GGA-PBEsol predicts that a (11-20)-oriented surface of CuPt-ordered AlGaAs2 (space group R3m) (10.0 Å thin film) has an average distance from each atom to its closest neighbor of 2.448 Å, a slab thickness d between the centres of the outermost atoms of 8.515 Å and a separation of the closest pair of atoms of 2.424 Å.
GGA-PBEsol predicts that a (001) film of CdO (about 12 Å thick, with Sr for the outermost Cd) has an average distance from each atom to its closest neighbor of 2.347 Å, a z_max − z_min of the atomic positions of 9.595 Å and a nearest-neighbor distance between a substituted site and the rest of the film of 2.354 Å.
GGA-PBE predicts that a (0001)-oriented surface of Mg3Au (space group P63/mmc) (17.0 Å thin film) has an average distance from each atom to its closest neighbor of 2.767 Å, a slab thickness d between the centres of the outermost atoms of 15.55 Å and a separation of the closest pair of atoms of 2.721 Å.
GGA-PBEsol predicts that a (010)-oriented surface of TaNbAs2 (space group Imm2) (6.9 Å thin film) has an average distance from each atom to its closest neighbor of 2.543 Å, a slab thickness d between the centres of the outermost atoms of 5.573 Å and a separation of the closest pair of atoms of 2.461 Å.
GGA-PBE predicts that a (010)-oriented surface of GaAl3N4 (space group Cm) (7.9 Å thin film) has an average distance from each atom to its closest neighbor of 1.859 Å, a slab thickness d between the centres of the outermost atoms of 6.404 Å and a separation of the closest pair of atoms of 1.794 Å.
GGA-PBE gives a (110)-oriented surface of MnFeNi2 (space group Pmmm) (6.3 Å thin film) an average distance from each atom to its closest neighbor of 2.453 Å, a slab thickness d between the centres of the outermost atoms of 4.502 Å and a separation of the closest pair of atoms of 2.423 Å.
GGA-PBEsol gives a (110)-oriented surface of alpha-CuInSe2 (6.1 Å thin film) an average distance from each atom to its closest neighbor of 2.399 Å, a slab thickness d between the centres of the outermost atoms of 4.486 Å and a separation of the closest pair of atoms of 2.320 Å.
GGA-PBE gives the (001) surface of Y2CdZrO6 (space group P21/c) (5.8 Å film) an average distance from each atom to its closest neighbor of 2.070 Å, a slab thickness d between the centres of the outermost atoms of 4.660 Å and a separation of the closest pair of atoms of 1.952 Å.
r²SCAN predicts that the (10-10) surface of SnPb2Si3Ge6 (space group P31m) (6.2 Å film) has an average distance from each atom to its closest neighbor of 2.442 Å, a slab thickness d between the centres of the outermost atoms of 5.018 Å and a separation of the closest pair of atoms of 2.312 Å.
GGA-PBE predicts that a (11-20)-oriented surface of GaBAs2 (space group R3m) (7.5 Å thin film) has an average distance from each atom to its closest neighbor of 2.167 Å, a slab thickness d between the centres of the outermost atoms of 6.649 Å and a separation of the closest pair of atoms of 2.053 Å.
GGA-PBEsol gives a (010)-oriented surface of VCoCu (space group Imm2) (10.5 Å thin film) an average distance from each atom to its closest neighbor of 2.434 Å, a slab thickness d between the centres of the outermost atoms of 8.954 Å and a separation of the closest pair of atoms of 2.375 Å.
LDA predicts that a (010)-oriented surface of FeCo2Pt (space group C2/m) (6.4 Å thin film) has an average distance from each atom to its closest neighbor of 2.392 Å, a slab thickness d between the centres of the outermost atoms of 5.155 Å and a separation of the closest pair of atoms of 2.318 Å.
GGA-PBE predicts that a (110)-oriented surface of Pb2SSe (space group P4/mmm) (6.1 Å thin film) has an average distance from each atom to its closest neighbor of 2.748 Å, a slab thickness d between the centres of the outermost atoms of 2.857 Å and a separation of the closest pair of atoms of 2.681 Å.
PBE+D3(BJ) predicts that an atomically thin sheet of Sc2SeTe2 (space group R-3m) (2L) has an average distance from each atom to its closest neighbor of 2.818 Å, a z_max − z_min of the atomic positions of 16.39 Å and an average interlayer spacing of 9.712 Å.
GGA-PBE gives a (11-20)-oriented surface of CoNi2Si6 (space group P-3m1) (5.7 Å thin film) an average distance from each atom to its closest neighbor of 2.324 Å, a slab thickness d between the centres of the outermost atoms of 4.020 Å and a separation of the closest pair of atoms of 2.304 Å.
PBE+D3(BJ) gives an atomically thin sheet of HfZrTaS6 (space group Cm) (2L) an average distance from each atom to its closest neighbor of 2.500 Å, a z_max − z_min of the atomic positions of 8.806 Å and an average interlayer spacing of 5.776 Å.
GGA-PBE gives the (100) surface of beta-AlGaO3 (space group C2/m) (17.7 Å film) an average distance from each atom to its closest neighbor of 1.863 Å, a slab thickness d between the centres of the outermost atoms of 15.85 Å and a separation of the closest pair of atoms of 1.821 Å.
GGA-PBEsol predicts that the (10-10) surface of wurtzite CdSe (space group P63mc) (14.9 Å film) has an average distance from each atom to its closest neighbor of 2.601 Å, a slab thickness d between the centres of the outermost atoms of 12.94 Å and a separation of the closest pair of atoms of 2.524 Å.
GGA-PBEsol predicts that a (010)-oriented surface of CoFe (space group Cmmm) (11.9 Å thin film) has an average distance from each atom to its closest neighbor of 2.392 Å, a slab thickness d between the centres of the outermost atoms of 10.05 Å and a separation of the closest pair of atoms of 2.349 Å.
GGA-PBEsol predicts that a (100)-oriented surface of NaInSeTe (space group C2/m) (4.0 Å thin film) has an average distance from each atom to its closest neighbor of 2.788 Å, a slab thickness d between the centres of the outermost atoms of 2.957 Å and a separation of the closest pair of atoms of 2.627 Å.
GGA-PBEsol gives the (100) surface of PdSeS (space group Pca21) (11.4 Å film) an average distance from each atom to its closest neighbor of 2.267 Å, a slab thickness d between the centres of the outermost atoms of 9.646 Å and a separation of the closest pair of atoms of 2.209 Å.
GGA-PBE gives a (0001)-oriented surface of W3Mo (space group R-3m) (3.7 Å thin film) an average distance from each atom to its closest neighbor of 2.477 Å, a slab thickness d between the centres of the outermost atoms of 2.274 Å and a separation of the closest pair of atoms of 2.245 Å.
GGA-PBE predicts that a (11-20)-oriented surface of AuZn (space group P63/mmc) (8.1 Å thin film) has an average distance from each atom to its closest neighbor of 2.617 Å, a slab thickness d between the centres of the outermost atoms of 6.389 Å and a separation of the closest pair of atoms of 2.582 Å.
GGA-PBE gives a (110)-oriented surface of Na2ClF (space group P4/mmm) (10.6 Å thin film) an average distance from each atom to its closest neighbor of 2.478 Å, a slab thickness d between the centres of the outermost atoms of 8.512 Å and a separation of the closest pair of atoms of 2.273 Å.
GGA-PBE predicts that a (0001)-oriented surface of α-Rh2O3 (9.4 Å thin film) has an average distance from each atom to its closest neighbor of 1.998 Å, a slab thickness d between the centres of the outermost atoms of 8.090 Å and a separation of the closest pair of atoms of 1.934 Å.
GGA-PBE gives a (110)-oriented surface of FeNi3ZnAl3 (space group P4mm) (4.1 Å thin film) an average distance from each atom to its closest neighbor of 2.466 Å, a slab thickness d between the centres of the outermost atoms of 2.550 Å and a separation of the closest pair of atoms of 2.438 Å.
r²SCAN gives a (010)-oriented surface of In3GaAs2Sb2 (space group Cm) (8.8 Å thin film) an average distance from each atom to its closest neighbor of 2.594 Å, a slab thickness d between the centres of the outermost atoms of 7.498 Å and a separation of the closest pair of atoms of 2.424 Å.
GGA-PBEsol predicts that a (11-20)-oriented surface of h-MgO (10.5 Å thin film) has an average distance from each atom to its closest neighbor of 1.994 Å, a slab thickness d between the centres of the outermost atoms of 8.739 Å and a separation of the closest pair of atoms of 1.971 Å.
GGA-PBE predicts that an atomically thin sheet of HfZrSeSO4 has an average distance from each atom to its closest neighbor of 2.014 Å, a z_max − z_min of the atomic positions of 5.699 Å, a unit cell dimension a of 3.371 Å, a b-axis lattice constant of 4.093 Å, an average S nearest-neighbor distance of 1.756 Å and an average O nearest-neighbor distance of 2.014 Å.
GGA-PBE predicts that a (100)-oriented surface of Pt2GeSi (space group Pmn21) (5.5 Å thin film) has an average distance from each atom to its closest neighbor of 2.427 Å, a slab thickness d between the centres of the outermost atoms of 3.809 Å and a separation of the closest pair of atoms of 2.388 Å.
GGA-PBEsol gives the (11-20) surface of wurtzite CdS (space group P63mc) (8.3 Å film) an average distance from each atom to its closest neighbor of 2.470 Å, a slab thickness d between the centres of the outermost atoms of 6.528 Å and a separation of the closest pair of atoms of 2.444 Å.
LDA predicts that a (100)-oriented surface of TiMo (space group Cmmm) (10.9 Å thin film) has an average distance from each atom to its closest neighbor of 2.562 Å, a slab thickness d between the centres of the outermost atoms of 9.225 Å and a separation of the closest pair of atoms of 2.508 Å.